First-principles data

Formula	Symmetry	expt.	Theory	Result
B33 AlZr	-	density 5.02 g/cm³ (X-ray density, Guinier X-ray diffraction)	DFT-r2SCAN	crystal density 5.00 g/cm³; decomposition energy (negative if stable) 21 meV atom⁻¹; atomization energy per atom 5.16 eV per atom; D(E_F) 0.58 per eV per atom
Cs4Bi5Te10	R-3m	-	DFT-r2SCAN	crystal density 6.17 g/cm³; decomposition energy (negative if stable) 51 meV atom⁻¹; atomization energy per atom 2.55 eV per atom; D(E_F) 0.30 per eV per atom
Rb2Ge2O3	#199	-	DFT-r2SCAN	crystal density 4.25 g/cm³; decomposition energy (negative if stable) 52 meV atom⁻¹; atomization energy per atom 4.11 eV per atom
Au9Mg	#164	-	DFT-r2SCAN	crystal density 17.09 g/cm³; decomposition energy (negative if stable) 12 meV atom⁻¹; atomization energy per atom 3.41 eV per atom; D(E_F) 0.27 per eV per atom
Zn2SrSi2O7	#63	-	DFT-r2SCAN	crystal density 4.00 g/cm³; decomposition energy (negative if stable) 9 meV atom⁻¹; atomization energy per atom 5.51 eV per atom
Ga3Ni2Ba2Ge	#8	-	DFT-r2SCAN	crystal density 6.41 g/cm³; decomposition energy (negative if stable) 52 meV atom⁻¹; atomization energy per atom 3.71 eV per atom; D(E_F) 0.50 per eV per atom
Li2NiSi3	P63/mmc	-	DFT-r2SCAN	crystal density 3.28 g/cm³; decomposition energy (negative if stable) -11 meV atom⁻¹; atomization energy per atom 3.98 eV per atom; D(E_F) 0.13 per eV per atom
TlYO2(NO3)2	P2/c	-	r2SCAN+rVV10	crystal density 5.38 g/cm³; decomposition energy (negative if stable) 49 meV atom⁻¹; atomization energy per atom 4.44 eV per atom
AlMgSi	#62	-	DFT-r2SCAN	crystal density 2.51 g/cm³; decomposition energy (negative if stable) 77 meV atom⁻¹; atomization energy per atom 3.35 eV per atom; D(E_F) 0.24 per eV per atom
hexagonal Am2O3	-	density 11.77 g/cm³ (α, hexagonal)	DFT-r2SCAN	crystal density 11.99 g/cm³; decomposition energy (negative if stable) 26 meV atom⁻¹; atomization energy per atom 5.81 eV per atom
Yb2Cu2In	P4/mbm	-	DFT-r2SCAN	crystal density 9.33 g/cm³; decomposition energy (negative if stable) 20 meV atom⁻¹; atomization energy per atom 3.21 eV per atom; D(E_F) 0.88 per eV per atom
RhTeBr	#166	-	vdW-DF-cx	crystal density 7.16 g/cm³; decomposition energy (negative if stable) -12 meV atom⁻¹; D(E_F) 0.16 per eV per atom
MoCrO6	#44	-	r2SCAN+U	crystal density 3.27 g/cm³
marcasite-type OsP2	Pnnm	density 9.531 g/cm³ (loellingite, 298 K)	DFT-r2SCAN	crystal density 9.44 g/cm³; decomposition energy (negative if stable) -129 meV atom⁻¹; atomization energy per atom 5.57 eV per atom
PdK2F4	#139	-	r2SCAN+rVV10	crystal density 3.52 g/cm³; decomposition energy (negative if stable) 18 meV atom⁻¹; atomization energy per atom 3.79 eV per atom
TiLi2N2	#164	-	DFT-r2SCAN	crystal density 3.41 g/cm³; atomization energy per atom 4.71 eV per atom
La2AsO2	#2	-	DFT-r2SCAN	crystal density 5.68 g/cm³; decomposition energy (negative if stable) 15 meV atom⁻¹; atomization energy per atom 6.25 eV per atom
MoSi2-type PdZr2	-	PdZr2 (amorphous): density 7.97 g/cm³ (melt-spun metallic glass, nominal composition)	r2SCAN+rVV10	crystal density 8.07 g/cm³; decomposition energy (negative if stable) -39 meV atom⁻¹; atomization energy per atom 5.96 eV per atom; D(E_F) 0.60 per eV per atom
TlYTe2	P-3m1	TlYTe2 (α-NaFeO2 type, R-3m): density 6.49 g/cm³ (X-ray density)	r2SCAN+rVV10	crystal density 6.56 g/cm³; decomposition energy (negative if stable) 31 meV atom⁻¹; atomization energy per atom 4.14 eV per atom
Lu2SF4	#127	-	DFT-r2SCAN	crystal density 6.42 g/cm³; atomization energy per atom 6.02 eV per atom
YScGe2	Pmmn	-	DFT-r2SCAN	crystal density 5.53 g/cm³; decomposition energy (negative if stable) 27 meV atom⁻¹; atomization energy per atom 4.89 eV per atom; D(E_F) 0.47 per eV per atom
Ti2LaNaO6	#26	-	DFT-r2SCAN	crystal density 5.06 g/cm³; decomposition energy (negative if stable) -23 meV atom⁻¹; atomization energy per atom 6.48 eV per atom
cubic perovskite SrLiF3	-	-	DFT-r2SCAN	crystal density 4.53 g/cm³; atomization energy per atom 4.97 eV per atom
Ba2Pt2Cu	Cmce	-	DFT-r2SCAN	crystal density 9.71 g/cm³; atomization energy per atom 4.51 eV per atom; D(E_F) 0.528 per eV per atom
CrSiO5	#36	-	r2SCAN+rVV10	crystal density 2.68 g/cm³; decomposition energy (negative if stable) 51 meV atom⁻¹; atomization energy per atom 5.49 eV per atom
MoCa6H12	#148	-	r2SCAN+rVV10	crystal density 2.43 g/cm³; atomization energy per atom 2.96 eV per atom; D(E_F) 0.105 per eV per atom
Gd2La4O9	#12	-	DFT-r2SCAN	crystal density 6.95 g/cm³; decomposition energy (negative if stable) 13 meV atom⁻¹; atomization energy per atom 6.97 eV per atom
Zn4Os	#164	-	DFT-PBEsol	crystal density 10.85 g/cm³; D(E_F) 0.50 per eV per atom
In2RhEu	#63	-	DFT-r2SCAN	crystal density 8.79 g/cm³; decomposition energy (negative if stable) -37 meV atom⁻¹; atomization energy per atom 3.76 eV per atom; D(E_F) 0.70 per eV per atom
Co2ErSi2	#139	-	DFT-r2SCAN	crystal density 8.02 g/cm³; decomposition energy (negative if stable) -97 meV atom⁻¹; D(E_F) 0.41 per eV per atom
Cu4YLa	#191	-	DFT-r2SCAN	crystal density 6.87 g/cm³; decomposition energy (negative if stable) 7 meV atom⁻¹; atomization energy per atom 4.15 eV per atom; D(E_F) 0.55 per eV per atom
CoGd2BaO5	#71	-	r2SCAN+U	crystal density 7.64 g/cm³